formula; symmetry; functional; density of states within about 0.4 eV of the Fermi level [states/eV per atom]
Pd₄Si; Cmmm; SOGGA; 0.477